Computed values

crystal	system	method	E_kin,⊥(GeCl) at t = 161.39 fs [eV]	E_kin,⊥(GeCl) at t = 200.99 fs [eV]	E_kin,⊥(GeCl) at t = 247.19 fs [eV]
(100) germanium substrate, originally bare with buckled dimers in a p(2×2) pattern, that has taken up 3.1 × 10¹⁴ HCl/cm²	recoil ejection of GeCl from the surface, kick along the outward normal to the group GeCl as a whole, which has 3 Ge-Ge bonds to the surface and whose Ge lies 2.03 Å below the highest atom, 1.28 nm² cell at 0 K, one trajectory after a recoil of 6.964 eV	r²SCAN molecular dynamics	0.99	0.78	0.64